At the HSE06 level, N on O's site near the interface of amorphous Al2O3 on amorphous InGa3Zn2O8 (6.3 Å into the amorphous InGa3Zn2O8 from interface 1, at a site bonded to 1 Ga + 2 In + 1 Zn) (remark: one site in one model; the glass itself may hold the carrier; includes a wider rearrangement of the stack; not converged with the cell's size; an unsure charge correction; this method missed its lab check) shows a +5/+3 trap level above the valence band edge of amorphous InGa3Zn2O8 of 2.19 eV, a trap level (+5/+3) below EC of a-InGa3Zn2O8 of 0.67 eV, a +5/+3 trap level above the valence band edge of amorphous Al2O3 of 1.97 eV, a trap level (+5/+3) below EC of a-Al2O3 of 3.47 eV, a +3/-1 trap level above the valence band edge of amorphous InGa3Zn2O8 of 2.39 eV and a trap level (+3/-1) below EC of a-InGa3Zn2O8 of 0.47 eV.